Compound & Symmetry & Theory & Remark & Mixing energy relative to AlN and BN in the P63mc structure [meV per atom] \\
\hline
AlBN$_{2}$ & Pmc2$_{1}$ & r²SCAN & - & 256.9 \\
AlB$_{2}$N$_{3}$ & Cmc2$_{1}$ & LDA & doubtful: it includes the strain energy of another functional's geometry & 148.6 \\